Calculated properties

[r²SCAN] LaPdGa (space group Pnma, #62): R at λ = 450 nm = 48 %, R at λ = 550 nm = 51 %, R at λ = 633 nm = 53 %, R at λ = 650 nm = 54 %
[r²SCAN] LaCu3P2 (space group C2/m): R at λ = 450 nm = 47 %, R at λ = 550 nm = 45 %, R at λ = 633 nm = 46 %, R at λ = 650 nm = 46 %